Q: What does r2SCAN give for O at the coincidence interface of Rh(111) with TiN(001) (most stable site, one solute atom per 1.00 nm², matched at 16:11 surface cells, rotated by 4.3°, TiN strained by 2.4% and -0.8%) (remark: an idealized interface, with no sites tried inside the TiN)?
A: The shortest O-Ti distance from the solute is 1.95 Å, the shortest O-Rh distance from the solute is 2.00 Å, the shortest O-N distance from the solute is 2.39 Å, the Bader charge of the O solute is -1.04 e and the Voronoi volume of the O solute is 11.8 Å³.

Q: What does r2SCAN give for O_i at the CoSi2(111)/Ti(0001) CSL interface (Si-terminated CoSi2) (most stable site, one solute atom per 0.86 nm², matched at 7:12 surface cells, rotated by 10.9°, Ti strained by -2.2% and -2.2%) (remark: an idealized interface, with no sites tried inside the Ti; the partner has distorted; the host has moments that may be an artifact; the interface was relaxed in a higher electronic state)?
A: The shortest O-Ti distance from the solute is 2.10 Å and the Voronoi volume of the O solute is 9.6 Å³.

Q: What does r2SCAN give for interstitial O at the coincidence interface of RuAl(110) with Ti(0001) (most stable site, one solute atom per 1.26 nm², matched at 10:18 surface cells, rotated by 5.3°, Ti strained by -2.2% and -4.2%) (remark: an idealized interface, with no sites tried inside the Ti; a lower, rearranged form isn't counted)?
A: The shortest O-Ti distance from the solute is 1.92 Å and the Voronoi volume of the O solute is 10.2 Å³.